1. AB-type thermal ALD of Ir on the Ir(211) surface (A = Ir(hfac)(CO)₂, B = H₂), doses: 10 Pa for 2 s then 100 Pa for 10 s, with 5 s purges, hfac: hexafluoroacetylacetonate: a mean-field microkinetic model on optB88-vdW//rev-vdW-DF2 (worse than guessing on published processes) (remark: this model missed its lab check; every site acts as a step edge in the model; the precursor already loosens a ligand as it lands; the model has no sink for the precursor's carbon, so any that stays limits growth; self-limited growth) net Ir deposition per ALD cycle at 300 °C 3.2 atoms/nm², net Ir deposition per ALD cycle at 400 °C 3.7 atoms/nm²
2. entrance-channel complex of the gas-phase Al(C₂H₅)₂(CH₃) + Zn(C₂H₅)₂ → Al(C₂H₅)₃ + Zn(C₂H₅)(CH₃) exchange reaction, multiplicity: singlet: ωB97X-D3(BJ) Zn-C bond distance (bond that forms during the reaction) 2.74 Å, Mayer bond order of the new Zn–C bond made by the reaction 0.09
3. MoC (P-6m2, #187), diffusion of interstitial palladium: RPBE on r²SCAN geometries (remark: not checked against measurements) migration energy in the (001) plane 1.60 eV, migration barrier in all three dimensions 2.97 eV, dissolution energy of Pd at the rate-limiting saddle point (reference: bulk palladium) 10.85 eV, true interstitial energy above the ground-state configuration on a host lattice site 0.97 eV, activation energy for migration as a true interstitial, with no stop on a host atom's site 2.41 eV
4. interstitial sulfur just below the palladium (111) surface, 1.7 × 10¹⁴ S atoms/cm², most stable position down to a depth of 2.15 Å: rev-vdW-DF2 (remark: this method missed its lab check on pure metals; a host atom moved far off its site) absorption energy E_abs (S from gaseous H₂S minus H₂, negative values exothermic) -0.64 eV, E − E(S on surface) 1.28 eV
5. SiO2 on Si(001) (model 3), Si atom (bonded to 1 H at 1.47 Å and 3 Si at 2.32 to 2.33 Å; bonded to the added H; 2.1 Å into the Si from the interface) at a Si vacancy with added 4 H (charge 0; 3.4 Å into the Si from the interface) in a stack: r²SCAN ΔSCF on HSE06 geometries (remark: atoms' shifts narrowly missed their lab check; one small model of the interface; the frozen core made Si's shifts 12% too large in test molecules) Si 2p CLS vs. the average BE inside defect-free Si -0.17 eV
6. decomposition of surface-bound N₂H₄ to surface-bound NH₂NH and H on Ru(0001) with 5.9 coadsorbed C₂H₅ per nm², periodic surface cell of 1.02 square nanometres: RPBE//rev-vdW-DF2 E_a,rev (from separately adsorbed products) 1.47 eV, ΔE_TS relative to the clean surface (gas-phase reference for both) 1.16 eV
7. AlH(CH₃)₂(ads) → AlH(CH₃)(ads) + CH₃(ads) on Al₃Ta(110) (Al termination, I precoverage 5.7 nm⁻²), periodic surface cell of 1.4 square nanometres: harmonic transition-state theory on rev-vdW-DF2 (remark: this method missed its lab check on clean surfaces' barriers; an adsorbed state may be short-lived; the layer rearranges into a higher form than its reference, and a lower one may exist; only an estimate, as no saddle converged; further bonds break past the saddle) log10 k_fwd (s⁻¹) at 200 °C 8.2, log10 k_fwd (s⁻¹) at 300 °C 8.7, log10 k_fwd (s⁻¹) at 400 °C 9.1
8. amorphous In-Ga-Zn-O (In:Ga:Zn = 5:1:3), O atom (neighbours In at 2.06 Å (which has 4 O), In at 2.21 Å (6 O), In at 2.24 Å (5 O), In at 2.25 Å (6 O); 2.52 Å from the defect) at an O vacancy (charge +2; the missing O was bonded to 3 In and 1 Zn; nearest metals Zn at 2.2 Å, In at 2.4 Å, In at 2.5 Å, In at 2.6 Å and In at 3.0 Å), broadening width 1 eV, energies corrected to reproduce the experimental peak in ZnO: r²SCAN with half a core hole (remark: not checked against measurements; a learned potential made the glass) O K-edge XANES peak height (absolute cross section, peak 1 of 4) 1.06 Mb, O K-edge XAS peak cross-section (peak 2 of 4) 1.05 Mb, O K-edge NEXAFS cross section at the 3rd of 4 maxima 0.75 Mb, O K-edge NEXAFS peak height (absolute cross section, 4th of 4 peaks) 0.50 Mb
9. indium gallium oxide (amorphous, 1 In per 5 Ga), 108 O atoms, melt-quench model no. 3, without defects: LAK on r²SCAN geometries (remark: such values missed their lab check; a learned potential made the glass) all-site mean magnitude of C_Q (e²qQ/h) for ¹⁷O 4.87 MHz, mean abs(C_Q) of ¹⁷O (3 sites, O–metal CN = 2) 5.24 MHz, mean abs(C_Q) of ¹⁷O (97 sites, O–metal CN = 3) 5.02 MHz, mean abs(C_Q) of ¹⁷O (8 sites, O–metal CN = 4) 2.87 MHz
10. Ga₂O₃ with an amorphous structure, Ga atom (bonded to 4 O; to 5 O without the defect; 2.29 Å from the defect) at an O vacancy (charge +2; the missing O was bonded to 3 Ga; nearest metals Ga at 2.3 Å, Ga at 2.3 Å, Ga at 2.5 Å, Ga at 3.1 Å and Ga at 3.1 Å): r²SCAN (remark: not checked against measurements; a learned potential made the glass; without the cell's charged background, about 0.2 eV higher per unit of positive charge; with the core hole its sign may differ) initial-state chemical shift of the Ga 1s binding energy from its mean in the defect-free film 0.24 eV, initial-state Ga 1s core-level binding energy shift relative to the same atom in the defect-free structure 0.93 eV
11. gallium zinc oxide (amorphous, 5 Ga per 1 Zn), Ga atom (bonded to 4 O; 3.66 Å from the defect) at interstitial H (charge -1; as a hydroxyl; nearest metals Ga at 2.3 Å, Ga at 2.5 Å, Ga at 2.6 Å, Zn at 2.7 Å and Ga at 2.9 Å): r²SCAN (remark: such values missed their lab check; a learned potential made the glass; metals trap two of the electrons) ⁷¹Ga quadrupolar coupling constant C_Q -6.0 MHz, quadrupole asymmetry parameter η 0.59
12. hydroxylated α-Al₂O₃(0001) surface with 15.3 nm⁻² of bridging OH, reaction O-GaEt2* + H2O → O-GaEt(OH)* + C2H6 (co-reactant's ligand exchange; following O-H* + GaEt3 → O-GaEt2* + C2H6; the grafted Ga is bonded to one O and one OH of the surface), computational cell spanning 1.37 nm^2: HSE06-D3(BJ)//r²SCAN+rVV10 (remark: r2SCAN+rVV10 missed its lab check on barriers) ΔE‡ relative to the adsorbed reactants 1.14 eV, ΔE_TS (vs. separated reactants) 0.55 eV, back-reaction barrier from the surface-bound products 1.87 eV